PBEsol run on ZrTiSi2 [Pmc21] (remark: doubtful: it includes the strain energy of another functional's geometry) finished: formation energy = -0.91 eV/atom
PBE run on Zr6Co6Ni17 [Fm-3m] finished: net magnetic moment = 0.31 μB/atom